Calculated properties

1. monoclinic HfO$_2$, complex of substitutional barium on the hafnium site and substitutional tantalum on the hafnium site, spin-polarized, total moment 1 μB at charge state 0 and 0 μB at charge state -1, not the lowest-energy structure but a metastable one at charge state -1: HSE06 (remark: one charge is never the lowest (negative U); the host also self-traps holes; such energies were too low in their lab check) vertical emission energy if radiative (hole capture at charge -1) 0.20 eV, vertical photoionization energy (hole release from charge 0) 3.03 eV
2. monoclinic ZrO2 (space group P21/c), Ga on Zr's site next to interstitial F, charge -2, on the O site with 3 Zr at 2.05 to 2.16 Å, atom: O with 1 Ga at 1.91 Å, 2 Zr at 2.07 to 2.08 Å and 1 F at 2.38 Å, 1.9 Å from the defect: HSE06 ΔSCF on r²SCAN geometries (remark: such values missed their lab check) core-level O 1s binding-energy shift (relative to the same site in the perfect crystal) -0.36 eV, core-level O 1s binding-energy shift (relative to the mean over O's sites in the perfect crystal) -0.61 eV
3. Ge(100)-(2×1), with one SH and one H on each dimer, and every SH on the same side of the row, Hf atom (in Cl3Hf; bonded to 3 Cl, and to 2 S of the surface) of the adsorbed product of the step S-H* + HfCl4 → S-HfCl3* + HCl, coverage 0.78 per nm²: r²SCAN ΔSCF on r²SCAN+rVV10 geometries (remark: not checked against measurements; the product may have lower forms; less sure for a transition metal in a compound) initial-state part of the Hf 4f7/2 shift (relative to Hf bonded to 4 Cl in gaseous HfCl4) -0.52 eV
4. V_O defect in the interface region of a-Al$_2$O$_3$ on a-SiO$_2$, 0.9 Å into the amorphous SiO2 from interface 1, total charge 0, reaction: Si-Si + H2O → Si-OH + H-Si: HISS (remark: one path at one site in one model; an end point may not be fully relaxed; not checked against measurements) energy of the initial state relative to the neutral site alone and H2O in the gas -0.16 eV
5. Ga-Zn-O in the amorphous phase (Ga:Zn at. ratio 2:1), O atom (bonded to 2 Ga and 1 Zn; 2.47 Å from the defect) at an O vacancy with two H 3.4 and 5.8 Å away (charge +2; as one H on metal and a hydroxyl; the missing O was bonded to 2 Ga and 1 Zn; the metals nearest to the vacant site are Ga at 1.7 Å, Ga at 2.0 Å, Zn at 2.2 Å, Ga at 3.3 Å and Zn at 3.4 Å): r2SCAN (remark: such values missed their lab check; a learned potential made the glass; includes a lasting rearrangement of the glass) quadrupole coupling C_Q of ¹⁷O 3.79 MHz, field-gradient asymmetry η 0.88
6. wurtzite AlN (space group P63mc), O on N's site next to Sc on Al's site, charge 0, spin 1/2, about C1 symmetry, nucleus: Al with 3 N at 1.89 to 1.92 Å and 1 O at 1.96 Å, 2.94 Å from the atom with the most spin: DD-PBE0 on HSE06 geometries quadrupole coupling eQVzz/h of ²⁷Al 9.25 MHz, net spin on the atom (in its Voronoi cell) 0.190 electrons
7. rutile SnO$_2$ (space group No. 136), complex of substitutional tantalum on the tin site and substitutional zinc on the tin site, charge 0, spin 1/2, about Cs symmetry, nucleus: Zn with 5 O at 2.01 to 2.27 Å, part of the defect, 2.27 Å from the atom with the most spin: r²SCAN on HSE06 geometries quadrupole coupling eQVzz/h of ⁶⁷Zn 17.8 MHz, net spin on the atom (in its Voronoi cell) -0.004 electrons
8. θ-Al2O3 (space group C2/m), C migration by the vacancy mechanism, path: the lowest for long-range travel along one line, on O's site, paired with a vacancy of O, charge 0: r2SCAN (remark: depends on the cell's size; not checked against measurements) lowest principal value of the saddle's elastic dipole less the ground state's orientation average (positive if it expands the crystal) -40.6 eV, middle principal value of the saddle's elastic dipole less the ground state's orientation average (positive if it expands the crystal) 1.6 eV, highest principal value of the saddle's elastic dipole less the ground state's orientation average (positive if it expands the crystal) 56.9 eV
9. amorphous phase of In-Ga-Zn-O with 1:1:2 cation stoichiometry, Zn atom (bonded to 4 O; 2.52 Å from the defect) at an O vacancy holding one H (charge -1; as H on metal; the missing O was bonded to 2 Ga and 1 Zn; nearest metals Ga at 1.5 Å, Ga at 1.7 Å, Zn at 2.1 Å, Zn at 3.2 Å and Zn at 3.4 Å): HSE06 on r²SCAN geometries (remark: such values missed their lab check; a learned potential made the glass; metals trap two of the electrons, and in HSE06 such forms are almost never as stable as charge +1; the sign means little, as η is near 1) quadrupole coupling C_Q of ⁶⁷Zn 15.5 MHz
10. In-Zn-O in the amorphous phase (In:Zn at. ratio 5:1), In atom (bonded to 5 O; 3.28 Å from the defect) at interstitial H (charge +1; as a hydroxyl; nearest metals In at 2.6 Å, In at 2.8 Å, In at 2.9 Å, In at 2.9 Å and In at 3.1 Å): r2SCAN (remark: not checked against measurements; a learned potential made the glass; without the cell's charged background, about 0.2 eV higher per unit of positive charge; with the core hole its sign may differ) initial-state In 1s binding-energy shift (relative to its element's mean in the defect-free film) 0.16 eV, initial-state In 1s binding-energy shift (relative to the same atom without the defect) 0.03 eV
11. reactant complex of the gas-phase protolysis Ir(acac)(cod) + (CH3)3CNH2 → Ir((CH3)3CNH)(cod) + Hacac, singlet; Hacac: acetylacetone (enol), acac: acetylacetonate, cod: 1,5-cyclooctadiene: ωB97X-D3(BJ) Ir-O distance (bond that the reaction breaks) 2.07 Å, Ir-O Mayer bond order (bond that the reaction breaks) 0.68, H-N distance (bond that the reaction breaks) 1.02 Å, H-N Mayer bond order (bond that the reaction breaks) 0.93, Ir-N distance (bond that the reaction forms) 2.32 Å, Ir-N Mayer bond order (bond that the reaction forms) 0.26
12. OH-terminated α-cristobalite SiO$_2$(101) with 4.9 single Si-OH groups per nm², band of the O-H stretch of weakly hydrogen-bonded OH bonded to Si (one mode per cell) at the reacting site before the step O-Ru(C5H5)(CO)2* + H2O → O-Ru(OH)(CO)2* + CpH (earlier: RuCpEt(CO)2 binds at O-H and loses Et as C2H6), simulation cell of 1.6 nm²: r²SCAN+rVV10 (remark: such values missed their lab check in r2SCAN+rVV10) harmonic wavenumber 3824 cm-1, harmonic wavenumber with D in place of H 2784 cm-1
13. Si(100)-(2×1), with one H on each dimer atom, etch step (*Si)2(*SiH)SiF + HF(g) → (*Si)(*SiH)SiF2 + *SiH (HF breaking the Si-Si back bond; doped with P; P in place of a subsurface Si, two bonds from the site), 1.18 nm² cell: HSE06-D3(BJ)//r²SCAN+rVV10 (remark: not checked against measurements; a state is metallic, and so sensitive to the k-mesh; its electronic state is in doubt) adsorption energy before reaction (negative if bound) -0.34 eV, reaction energy (from the separated reactants to the product, at the best site found) -0.65 eV
14. In-Ga-O in the amorphous phase (In:Ga at. ratio 2:1), In atom (bonded to 6 O; 3.03 Å from the defect) at interstitial H (charge -1; as a hydroxyl; nearest metals In at 2.6 Å, In at 2.6 Å, Ga at 2.8 Å, Ga at 2.9 Å and In at 2.9 Å): HSE06 on r²SCAN geometries (remark: such values missed their lab check, which had only other elements; a learned potential made the glass; it may ionize in a larger cell; metals trap two of the electrons, and in HSE06 such forms are almost never as stable as charge +1; includes a lasting rearrangement of the glass) quadrupole coupling C_Q of ¹¹⁵In 279 MHz
15. interstitial O near the interface of amorphous HfO2 on monolayer MoS2, 0.2 Å into the monolayer MoS2 from interface 2, bonded to 1 Hf + 1 S at charge 0, bonded to 1 H + 2 Hf at charge -2: HISS (remark: one site in one model; shallow levels aren't counted; the defect moves or rebonds away from this site; its depth differs with its charge) stable charge with the Fermi level at the VBM of monolayer MoS2 0.00 e, stable charge with the Fermi level at the CBM of monolayer MoS2 -2 e
16. amorphous phase of In-Ga-Zn-O with 2:1:3 cation stoichiometry, Zn atom (neighbours O at 1.88, 1.92, 2.10 and 2.11 Å; nearest metal Zn at 2.76 Å; 2.46 Å from the defect) at interstitial H (charge +1; as a hydroxyl; nearest metals Zn at 2.4 Å, Zn at 2.5 Å, Zn at 2.6 Å, Ga at 2.9 Å and Zn at 3.2 Å): r²SCAN ΔSCF (remark: not checked against measurements; a learned potential made the glass; includes a lasting rearrangement of the glass; without the cell's charged background, about 0.2 eV higher per unit of positive charge) core-level Zn 2p binding-energy shift (relative to its element's mean in the defect-free film) -0.04 eV